| Formula | Space group | System | Functional | Remark | Result |
|---|---|---|---|---|---|
| euclase (BeAlSiO4(OH)) | - | mobile electrons | r2SCAN with spin–orbit coupling | - | Seebeck coefficient at 900 K (doping 1e+18 per cm³) -543 μV/K; Seebeck coefficient at 900 K (doping 1e+19 per cm³) -346 μV/K; Seebeck coefficient at 900 K (doping 1e+20 per cm³) -163 μV/K |
| barium uranium zirconium oxide Ba3UZr2O9 | P-3m1, no. 164 | - | r2SCAN+U | has imaginary modes; without LO-TO splitting | top optical phonon 765 cm⁻¹ |
| Cd4OS3 | Pmn2_1, no. 31 | at 300 K | r²SCAN | - | cubic forces at classical thermal displacements percent of harmonic 25; four phonon percent of heat carrying phonons scattering 21; tunnelling percent of conductivity 2 |
| Ba3Y2Cu2PtO10 | C2/m, no. 12 | at 600 K | r²SCAN | - | cubic forces at classical thermal displacements percent of harmonic 22; four phonon percent of heat carrying phonons scattering 12; tunnelling percent of conductivity 25 |
| Ag2HgSiTe2Se2 | C2, no. 5 | - | r2SCAN+rVV10 | - | volume 27.6 Å³ per atom |
| CuRh2O4 | I41/amd | - | r²SCAN | without LO-TO splitting | top optical phonon 568 cm⁻¹ |
| strontium aluminum tantalum oxide SrAlTaO5 | C2/c, no. 15 | at 300 K | r²SCAN | - | lattice thermal conductivity (a) 4.9 W/(m K); lattice thermal conductivity (b) 3.1 W/(m K); lattice thermal conductivity (c) 4.7 W/(m K) |
| calcium tin oxide Ca2SnO4 | Pbam, no. 55 | mobile electrons | HSE06 with spin–orbit coupling | - | Seebeck coefficient at 600 K (doping 1e+18 per cm³) -461 μV/K; Seebeck coefficient at 600 K (doping 1e+19 per cm³) -267 μV/K; Seebeck coefficient at 600 K (doping 1e+20 per cm³) -102 μV/K |
| LiCa3SbO6 | R-3c, no. 167 | - | r²SCAN | - | static permittivity 15.6 |
| CaNbF7 | P21/m | holes | r2SCAN with spin–orbit coupling | - | Seebeck coefficient at 900 K (doping 1e+18 per cm³) 829 μV/K; Seebeck coefficient at 900 K (doping 1e+19 per cm³) 630 μV/K; Seebeck coefficient at 900 K (doping 1e+20 per cm³) 432 μV/K; Seebeck coefficient at 900 K (doping 1e+21 per cm³) 236 μV/K |
| KSmP2S6 | P2_1, no. 4 | - | r²SCAN | - | elastic constant (C46) 2.0 GPa |
| calcium beryllium phosphide CaBe2P2 | P-3m1, no. 164 | mobile electrons | r2SCAN with spin–orbit coupling | The undoped crystal's own electrons and holes change the coefficient by 10 μV/K or more up to 10¹⁸ per cm³ at 900 K, and the second set's often at heavier doping and lower temperature too. Those values hang on the gap, and on giving electrons and holes the same relaxation time. r2SCAN usually makes a gap too narrow. HSE06 gives these bands a gap of 1.36 eV | highest power factor over relaxation time (300 K) 33 ×10¹⁰ W/(m K² s); highest power factor over relaxation time (600 K) 71 ×10¹⁰ W/(m K² s); highest power factor over relaxation time (900 K) 100 ×10¹⁰ W/(m K² s) |
| LaCo2Ge2 | I4/mmm | - | r²SCAN | - | mean on site force constant (La) 101 N/m; mean on site force constant (Co) 138 N/m; mean on site force constant (Ge) 155 N/m |
| calcium gallium sulfide CaGa2S4 | Cccm, no. 66 | at 300 K | r²SCAN | - | median speed (heat carriers along the worst direction) 1.9 km/s; median lifetime (heat carriers along the worst direction) 7.7 ps |
| thallium gadolinium telluride TlGdTe2 | R-3m, no. 166 | at 300 K | r2SCAN+rVV10 | - | lattice thermal conductivity within one 100 nm grain (a) 1.1 W/(m K); lattice thermal conductivity within one 100 nm grain (b) 1.1 W/(m K); lattice thermal conductivity within one 100 nm grain (c) 0.79 W/(m K) |
| NiGe2 | Cmce | at 300 K | r²SCAN | - | frequency below which heat is carried (50%) 61 cm-1; frequency below which heat is carried (90%) 148 cm-1 |
| strontium ye'elimite (Sr4Al6O12(SO4)) | I-43m, no. 217 | - | HSE06 | - | electronic permittivity 2.46; refractive index 1.57; birefringence 0.000; reflectance below the gap 0.049; electronic polarisability 31.7 Å³ per formula unit |
| ordered W0.75Mo0.25Se2 | P-6m2, no. 187 | - | r2SCAN+rVV10 | - | mean phonon frequency (W) 168 cm-1; mean phonon frequency (Mo) 235 cm-1; mean phonon frequency (Se) 198 cm-1 |
| neodymium vanadium oxide NdVO3 | P-1, no. 2 | - | r2SCAN+U | - | rms displacement along one axis at 298 K (Nd) 0.068 Å; rms displacement along one axis at 298 K (V) 0.056 Å; rms displacement along one axis at 298 K (O) 0.076 Å |
| rhombohedral graphite (C) | R-3m, no. 166 | C 1s, reference: graphite, in space group 194 | r²SCAN | - | binding energy from the Fermi level 284.09 eV; binding energy shift -0.31 eV; initial state part of the shift 0.01 eV; screening part of the shift -0.31 eV |
| barium tantalum nitride Ba2TaN3 | Cmce, no. 64 | - | HSE06 | - | electronic permittivity 5.40; refractive index 2.32; birefringence 0.056; reflectance below the gap 0.158; electronic polarisability 17.3 Å³ per formula unit |
| Sr2FeAsO6 | Fm-3m, no. 225 | at 600 K | r2SCAN+U | - | median free path (heat carriers) 2.5 nm; median speed (heat carriers) 3.7 km/s; median lifetime (heat carriers) 0.95 ps |
| strontium iron vanadium oxide Sr3Fe2VO9 | P-3m1, no. 164 | - | r2SCAN+U | has imaginary modes | most imaginary phonon frequency -72 cm-1 |
| Bi2Se2S | Immm, no. 71 | mobile holes (h⁺) | HSE06 with spin–orbit coupling | - | Seebeck coefficient at 900 K (doping 1e+18 per cm³) -53 μV/K; Seebeck coefficient at 900 K (doping 1e+19 per cm³) 4 μV/K; Seebeck coefficient at 900 K (doping 1e+20 per cm³) 214 μV/K; Seebeck coefficient at 900 K (doping 1e+21 per cm³) 111 μV/K |
| Ag2AlBSe4 | I-4 | at 300 K | r²SCAN | - | frequency below which heat is carried in 100 nm grains (50%) 40 cm-1; frequency below which heat is carried in 100 nm grains (90%) 160 cm-1 |
| Y3Ni2Ga7 intermetallic | Cmmm, no. 65 | - | r²SCAN | - | resistivity at 300 K (a) 24 μΩ cm; resistivity at 300 K (b) 83 μΩ cm; resistivity at 300 K (c) 25 μΩ cm |
| LaYO2 | R-3m | electrons | HSE06 with spin–orbit coupling | - | Seebeck coefficient at 300 K (doping 1e+18 per cm³) -19 μV/K; Seebeck coefficient at 300 K (doping 1e+19 per cm³) -21 μV/K; Seebeck coefficient at 300 K (doping 1e+20 per cm³) -40 μV/K; Seebeck coefficient at 300 K (doping 1e+21 per cm³) -39 μV/K |
| ordered BaTe0.75Se0.25 | Cmmm, no. 65 | at 300 K | r2SCAN+rVV10 | - | frequency below which heat is carried in 100 nm grains (50%) 52 cm-1; frequency below which heat is carried in 100 nm grains (90%) 86 cm-1 |
| wurtzite-derived Mg2SbN3 | Cmc2_1, no. 36 | - | r²SCAN | - | rms displacement along one axis at 0 K (Mg) 0.050 Å; rms displacement along one axis at 0 K (Sb) 0.031 Å; rms displacement along one axis at 0 K (N) 0.053 Å |
| indium selenide In4Se3 | Pnnm, no. 58 | - | r2SCAN+rVV10 | without LO-TO splitting | top optical phonon 221 cm⁻¹ |
| GeIrTe | P2_1/c, no. 14 | at 600 K | r²SCAN | - | lattice thermal conductivity within one 100 nm grain (a) 5.3 W/(m K); lattice thermal conductivity within one 100 nm grain (b) 6.3 W/(m K); lattice thermal conductivity within one 100 nm grain (c) 5.9 W/(m K) |
| barium lanthanum beryllium oxide BaLa2BeO5 | P2_1/c, no. 14 | - | r²SCAN | without LO-TO splitting | top optical phonon 770 cm⁻¹ |